Calculated properties

When the gas-phase protolysis SiCl(CH3)2(OH) + H2O → SiCl(CH3)(OH)2 + CH4 is calculated with ωB97X-D3(BJ), the length of the first reactant's silicon–carbon bond undergoing reaction is 1.85 Å, the first-reactant Mayer bond order for the Si–C bond that undergoes reaction is 1.16, the Hirshfeld atomic charge on silicon in reactant 1 is 0.43 e, the length of the hydrogen–oxygen bond that reacts in the second reactant is 0.96 Å and the Mayer bond index for the H-O bond that reacts in the second reactant is 1.00.

When W_i in amorphous LaAlO3 (in the +6 charge state, mean over the most stable site of each cell) is calculated with r²SCAN (remark: this method missed its lab check; a learned potential made the glass), the nearest-neighbour distance from W is 1.80 Å.

When the reaction Al(C2H5)3* → Al(C2H5)2* + C2H5* on Al-terminated RuAl(100) precovered with 7.4 CO per nm² (1.07 nm² cell) is calculated with harmonic transition-state theory on optB88-vdW//rev-vdW-DF2 (remark: the same calculation in rev-vdW-DF2 missed its lab check on clean surfaces' barriers; the layer rearranges into a lower form than its reference; the barrier may be too high, as the path starts above the reactants' lowest state; the surface itself rearranges; the layer rearranges into a higher form than its reference, and a lower one may exist; an earlier saddle may be higher; may be too fast, as any rise to the separated fragments isn't counted), the log10 of the rate constant of the forward reaction in s⁻¹ at 200 °C is 3.6, the log10 of the rate constant of the forward reaction in s⁻¹ at 300 °C is 5.1 and the log10 of the rate constant of the forward reaction in s⁻¹ at 400 °C is 6.2.

When a Mg substitutional on Ga neighboring a N vacancy in GaN (overall spin moment 1 μB when the defect charge is +1, 0 μB when it is 0) is calculated with HSE (remark: one charge is never the lowest (negative U)), the mass-weighted atomic displacement between the relaxed +1 and 0 charge states is 3.58 amu^½ Å and the max. atomic displacement, +1/0 is 0.26 Å.

We ran r²SCAN+rVV10 on r²SCAN geometries on the recoil ejection of SiCl from the surface of 2×1 reconstructed Si0.5Ge0.5(100) surface, each dimer atom bearing one H, with Cl substituted for H at a density of 3.3 per square nanometre (SiCl launched as a whole along the outward normal, its Si having 3 bonds to surface Ge and lying 1.93 Å below the outermost atom, 1.22 nm² surface cell, T = 0 K) (remark: not checked against measurements) and found that its unrelaxed removal energy of neutral SiCl (all atoms fixed) is 6.08 eV.

We ran r²SCAN on an added oxygen atom in amorphous NbN (in one cell, at the highest saddle of the easiest endless path, with nearby atoms Nb 2.16, Nb 2.19, Nb 2.23, N 2.42, Nb 2.51, Nb 2.62, Nb 2.70 Å away, without zero-point energy) (remark: not checked against measurements; for H in metallic glasses such barriers are mostly above the measured ones; a learned potential made the glass) and found that its activation energy for permeation per atom relative to triplet O2 gas is -1.67 eV and its energy barrier to diffusion E_diff is 2.56 eV.

When an O atom (bonded to 3 Ga; 3.04 Å from the defect) at an O vacancy (charge +2; the missing O was bonded to 3 Ga; nearest metals Ga at 2.0 Å, Ga at 2.5 Å, Ga at 3.1 Å, Ga at 3.5 Å and Ga at 3.5 Å) in amorphous Ga-Zn oxide (Ga:Zn = 2:1) is calculated with r²SCAN (remark: not checked against measurements; a learned potential made the glass; without the cell's charged background, about 0.2 eV higher per unit of positive charge; with the core hole its sign may differ), the initial-state O 1s core-level shift (CLS) from the mean O binding energy in the defect-free film is 0.77 eV and the O 1s binding energy shift without final-state effects, relative to the same atom in the absence of the defect is 0.13 eV.

We ran rev-vdW-DF2 on CHCHCHC on the (111) surface of iridium precovered with 3.9 nitrogen atoms per nm² (surface cell area 1.03 nm²) and found that its net atoms-in-molecules (AIM) charge of the adsorbate is -0.46 e, its ΔΦ_ads is -0.74 eV and its highest unscaled harmonic adsorbate frequency ω_max is 3079 cm⁻¹.

We ran B3LYP-D4/C-PCM on the second intermediate in the aqueous cleavage of the Ti-O bond of TiF3-OSi(OH)3 (a cluster model of a silicate of Ti) by H2O2 (keeping its O-O bond) (3 further explicit waters, etchant at 1 mol/L, a path on which the metal first binds the new group; at this point: with the bond whole and a new group other than water on the metal) and found that its r(Ti–O_leaving) is 1.809 Å.

When an Au substitutional on Al in luzonite Ga0.75Al0.25As (ordered phase of the alloy) is calculated with DD-RSH-CAM, the zero-phonon line for electron capture in charge state -1 is 1.04 eV, the lattice reorganization energy λ (e⁻ capture, initial q = -1) is 0.17 eV, the mean phonon energy of the q → q − 1 electron-capture transition with q = -1 is 20 meV, the S (Huang–Rhys, lower bound) for e⁻ capture at q = -1 is 8.2, the classical barrier for electron capture by multiphonon emission at a center of charge -1 is 1.12 eV and the peak emission energy Eem for electron capture at charge -1 (if radiative) is 0.87 eV.

When an unsupported 6-cation-layer ZrO2 (001) slab cleaved from the monoclinic P21/c phase (unterminated 2×1 slab cell, 54 Å², 1 La replacing Zr with 1 H at interstitial sites, dopants in the middle of the slab) is calculated with r²SCAN+rVV10 (remark: not checked against measurements), the ECN_av(La) is 7.2, the average La bond length is 2.418 Å, the mean Bader charge qB of lanthanum is 2.16 e, the shortest d(La–H) is 2.79 Å and the change in bond vectors far from the dopant atoms (mean) is 0.07 Å.

We ran r²SCAN ΔSCF on r²SCAN+rVV10 geometries on an O atom (in a molecule with no bond to the surface; bonded to C and Si; one of 3 alike) of intact adsorbed (3-aminopropyl)triethoxysilane on amorphous SiO2 with 4.1 Si-CH3 per nm² (coverage 0.69 per nm²) (remark: not checked against measurements; one small patch, and a learned potential made the glass) and found that its core-level O 1s binding-energy shift (relative to O bonded to C and Si in gaseous APTES) is -0.37 eV and its initial-state part of the O 1s shift (relative to O bonded to C and Si in gaseous APTES) is 0.22 eV.